DFT results

Formula  Symmetry  Case  Theory  Remark  Fermi contact hyperfine parameter a of ¹¹⁵In [MHz]  Anisotropic ¹¹⁵In hyperfine interaction constant b (A∥ = a + 2b) [MHz]
bixbyite In2O3  Ia-3  Ru on In's site, charge +1, spin 1, on the In site with 6 O at a mean 2.18 Å, about Ci symmetry, nucleus: In with 6 O at 2.12 to 2.22 Å, 3.83 Å from the atom with the most spin, mean of 2 alike  r2SCAN on HSE06 geometries  the isotropic part lacks core polarization  3.72  0.44